DFT (r2SCAN) predicts that CaCd2Ge2 in I4/mmm, No. 139 has a hyperbolic bandwidth of 0.00 eV, a metric chroma (C*) of 3, a CIELAB lightness of 77, a colour coordinate a* of -2, a yellowness (b*) of -3 and a minimum plasma energy over polarizations of 4.05 eV.